Q: What does DFT-r2SCAN give for CsIrNbO6 (space group Imma, No. 74)?
A: The theoretical band gap is 0.33 eV.

Q: What does DFT-r2SCAN give for Cu3O2(SeO4) (space group Cmc21, No. 36)?
A: The theoretical band gap is 0.00 eV.